Simulation summary

Within HISS, O-deficient site (V_O) with 2 H added, close to the a-HfO2/a-In2O3 interface (0.6 Å into the amorphous In2O3 from interface 1) (remark: one site in one model; a lower structure may be missing; the passivant doesn't stay bonded at the defect; includes a wider rearrangement of the stack; not checked against measurements) is found to have a binding energy (positive if bound) relative to 2 free H atoms (Fermi level at the VBM of amorphous In2O3) of 13.81 eV and a binding energy (positive if bound) relative to 2 free H atoms (Fermi level at mid-gap of amorphous In2O3) of 10.85 eV. the reaction HCOOH* → COOH* + H* on Mo(110) precovered with 1.7 PhEt per nm² (1.75 nm² cell, PhEt: ethylbenzene) was studied in harmonic transition-state theory on optB88-vdW//rev-vdW-DF2 (remark: the same calculation in rev-vdW-DF2 missed its lab check on clean surfaces' barriers; the barrier may be too high, as the path starts above the reactants' lowest state; the search may have missed a lower arrangement of the layer), where its log10 of the forward rate constant in s⁻¹ (200 °C) equals 8.7, its log10 of the forward rate constant in s⁻¹ (300 °C) equals 9.5, its log10 of the forward rate constant in s⁻¹ (400 °C) equals 10.1 and its log10 of the backward rate constant in s⁻¹ (300 °C, per site at unit coverages) equals 3.7. Within DFT (r2SCAN), a P_Ni substitutional defect at the Σ5 (210)[001] symmetric tilt GB in NiSi2 (fluorite) (one solute atom per 1.30 nm²) (remark: not checked against measurements; a lower, rearranged form isn't counted) is found to have a segregation energy from a substitutional site in bulk NiSi2 (negative if bound) (most stable site) of -1.65 eV. An O vacancy defect neighboring a substitutional N impurity at the O site in IGZO (P2/m) (Ga and Zn ordered in rows, charge +1, on the O site with 2 Ga at 1.88 to 2.15 Å and 2 Zn at 1.97 Å) was studied in DFT (r2SCAN) (remark: such values missed their lab check), where its initial-state O 1s binding-energy shift from the perfect crystal (mean over 2 atoms 2.6 Å from the defect's centre) equals 0.92 eV, its initial-state O 1s binding-energy shift from the perfect crystal (one atom 2.8 Å from the defect's centre) equals 0.03 eV, its initial-state O 1s binding-energy shift from the perfect crystal (one atom 2.9 Å from the defect's centre) equals 0.06 eV, its initial-state O 1s binding-energy shift from the perfect crystal (one atom 3.1 Å from the defect's centre) equals 0.61 eV, its initial-state O 1s binding-energy shift from the perfect crystal (one atom 3.5 Å from the defect's centre) equals 0.54 eV and its initial-state O 1s binding-energy shift from the perfect crystal (mean over 2 atoms 3.9 Å from the defect's centre) equals 0.60 eV. the (312) twin boundary in θ-CuAl2 was studied in DFT (r2SCAN) (remark: not checked against measurements), where its grain boundary energy equals 0.326 J/m² and its excess volume per area equals -0.02 Å. HCN adsorbed on Si-terminated Mo3Si(110) was studied in rev-vdW-DF2, where its shortest bond from adsorbate C to surface Si equals 1.89 Å, its shortest bond from adsorbate C to surface Mo equals 2.31 Å, its shortest bond from adsorbate N to surface Si equals 1.81 Å, its shortest bond from adsorbate N to surface Mo equals 2.19 Å, its C-H bond length within the adsorbate equals 1.11 Å and its C-N bond length within the adsorbate equals 1.40 Å. bulk InAs (F-43m) in which 3.12% of the arsenic sites are occupied by tellurium (impurity density 5.6×10²⁰ cm⁻³) (periodic array of neutral dopants, at the undoped r2SCAN+rVV10 lattice, no spin-orbit coupling) was studied in LAK on r2SCAN geometries (remark: the same calculation in HSE06 missed its lab check), where its rise of the absorption edge (undoped host with as many electrons in rigid bands) equals 1.291 eV, its optical effective mass (undoped host with as many electrons in rigid bands) equals 0.251 m_e and its unscreened plasma energy (undoped host with as many electrons in rigid bands) equals 1.75 eV. Within rev-vdW-DF2, CH3NHCH(a) → CH3NHC(a) + H(a) on CoAl(110)-Al/Co (remark: the saddle is mainly another motion than the bond's breaking) is found to have a C-H distance in the transition state (breaking bond) of 1.12 Å, a magnitude of the transition state's imaginary frequency (rigid slab) of 53 cm-1, a net Bader charge on the adsorbate in the transition state of -0.13 e and a zero-point correction to the forward barrier of -0.02 eV.